{"compound": "layered hexagonal (held flat) ZnO with Co on 16.7% of the cation sites", "system": "stress-free, one quasi-random Zn40Co8O48 cell", "method": "r2SCAN+rVV10", "remark": "not checked against measurements", "a lattice parameter [Å]": 3.416, "lattice constant c [Å]": 4.426}
{"compound": "amorphous multicomponent oxide with In, Ga and Zn cations in a mole ratio of 2:1:3", "system": "Zn atom (bonded to 4 O; to 5 O without the defect; 2.31 Å from the defect) at an O vacancy (charge 0; the missing O was bonded to 2 In and 1 Zn; nearest metals In at 2.0 Å, Zn at 2.3 Å, In at 2.6 Å, Zn at 2.6 Å and In at 3.0 Å)", "method": "HSE06 on r2SCAN geometries", "remark": "such values missed their lab check; a learned potential made the glass; it may ionize in a larger cell", "nuclear quadrupole coupling constant C_Q of ⁶⁷Zn [MHz]": -22.0}
{"compound": "pristine α-Al2O3(0001)", "system": "reaction AlMe2* → AlMe* + Me* (further dissociation; following AlMe3 → AlMe2* + Me*; the grafted Al is bonded to three O of the surface), A = 1.37 nm² per surface cell", "method": "r2SCAN+rVV10", "transition-state Bader charge of the reacting O atom [e]": -1.71, "transition-state Bader charge of the reacting Al atom [e]": 2.50, "transition-state Bader charge of the reacting C atom [e]": -0.79}
{"compound": "bilayer of WSiGeN4 (N-Si-N-W-N-Ge-N from the bottom) in AbBcBbA CbBaBbC stacking", "system": "stacking order: bottom → top, anions: uppercase", "method": "r2SCAN+rVV10", "remark": "not checked against measurements", "zone-center VBM energy with the top-side vacuum level set to zero [eV]": -5.554, "projected weight of the highest-energy valence band state on layer 1 from the bottom [%]": 2, "projected weight of the highest-energy valence band state on layer 2 from the bottom [%]": 98, "K-valley conduction band edge E_c relative to the vacuum level on the upper side [eV]": -4.230, "proportion of the conduction-band-edge state localised in layer 1 from the bottom [%]": 100, "proportion of the conduction-band-edge state localised in layer 2 from the bottom [%]": 0.00}
{"compound": "interfacial Ru in the Mo(110)/N-TiN(111) coincidence interface (N-terminated TiN)", "system": "A = 0.98 nm² per solute, coincidence lattice of 14:13 surface meshes, azimuthal rotation 0.8°, TiN strained by 0.2% and -2.7%", "method": "DFT (PBEsol)", "remark": "not checked against measurements; an idealized interface, with no sites tried inside the TiN", "ΔE_seg for the most stable segregation site, bulk Mo substitutional reference (negative = attractive) [eV]": -0.58}
{"compound": "hydroxylated monoclinic HfO2(001), with 7.6 bridging OH per nm²", "system": "F atom (in F5Mo; bonded to Mo; accepting an H bond from O; one of 4 alike) of reacted MoF6 (split into F5MoO (with O from the slab, on Hf) and F (on Hf)), coverage 0.95 per nm²", "method": "HSE06 ΔSCF on r2SCAN+rVV10 geometries", "remark": "not checked against measurements; other products may be lower", "chemical shift ΔE_b of the fluorine 1s binding energy relative to fluorine bonded to molybdenum in MoF6 vapour [eV]": -2.51}
{"compound": "pristine Ta(110)", "system": "surface Ta atom (bonded to H and 10 Ta, and to C of the adsorbate; 0.1 Å above the adsorbate-free surface's top heavy atom; one of 2 alike) beside the adsorbed product of the step OMe* → H2C=O* + H* (earlier: OMe is adsorbed alone), θ = 0.81 nm⁻²", "method": "RPBE ΔSCF on r2SCAN+rVV10 geometries", "remark": "the product may have lower forms", "Ta 4f7/2 BE (vs. E_F, one-point calibration to experiment) [eV]": 22.03, "E_B(Ta 4f7/2) − E_B(substrate Ta 4f7/2) [eV]": 0.47}
{"compound": "aniline on the clean Ni(100) surface", "system": "not dissociated, surface concentration 1.04E14 cm-2", "method": "rev-vdW-DF2", "shortest C-Ni bond length between adsorbate and surface [Å]": 1.98}